First-principles data

Calculations on CaEuBi (I4/mmm) with r2SCAN+rVV10 yield a net spin moment of 0.0 Bohr magnetons per atom.
Calculations on C24H32CdN4O14S2 (P-1) with r2SCAN+rVV10 yield an incompressibility of 19 GPa.